| Crystal | System | Functional | Distance from the Sn solute to the nearest W atom [Å] | Bader charge of the Sn solute [e] | V_Voronoi of the Sn solute [Å^3] |
|---|---|---|---|---|---|
| W(Sn) Σ3 (112)/[1-10] symmetric tilt grain boundary, bcc W host with Sn at the boundary | preferred segregation site, areal solute density 1/0.74 nm⁻² | DFT (r2SCAN) | 2.75 | -0.08 | 17.0 |